Computed values

Compound; Symmetry; System; Functional; Remark; Result
MgZnCd2Te4; Cm; -3% biaxial strain in the (010) plane; r2SCAN; -; "E(ε) − E(0) 13.21 meV per atom; direction-averaged in-plane stress σ_ip (positive for tension) -2.121 GPa"
ReRh2; Cmcm; -1% biaxial strain in the (010) plane; SevenNet-0 (machine-learned potential); -; "E(ε) − E(0) 1.845 meV per atom; direction-averaged in-plane stress σ_ip (positive for tension) -1.968 GPa"
SrPdH6; R-3m; -0.75% uniaxial strain along [0001]; PBEsol; -; "E(ε) − E(0) 0.092 meV per atom; uniaxial stress (tension positive) -0.398 GPa"
Sn2Pb2S2TeSe; Pm, monoclinic; under uniaxial strain of +2.4% in the [100] direction, other dimensions fixed; rVV10; -; "E(ε) − E(0) 1.992 meV per atom; uniaxial stress (tension positive) 0.856 GPa"
β-gallium(III) selenide; Cc, monoclinic; +0.8% biaxial strain parallel to (001); r2SCAN+rVV10; -; "E(ε) − E(0) 0.858 meV per atom; direction-averaged in-plane stress σ_ip (positive for tension) 0.684 GPa"
FePtNi10; C2/m, monoclinic; under uniaxial strain of -0.8% in the [010] direction; SevenNet-0 (machine-learned potential); -; "E(ε) − E(0) 0.234 meV per atom; uniaxial stress (tension positive) -0.817 GPa"
3C-silicon carbide; -; +4.5% biaxial strain parallel to (111); PBEsol; -; "E(ε) − E(0) 69.72 meV per atom; direction-averaged in-plane stress σ_ip (positive for tension) 21.95 GPa"
CuSn4; Ccce, orthorhombic; under uniaxial strain of +1% in the [010] direction; PET-MAD-S 1.6 (machine-learned potential); doubtful; "E(ε) − E(0) 0.554 meV per atom; uniaxial stress (tension positive) 0.682 GPa"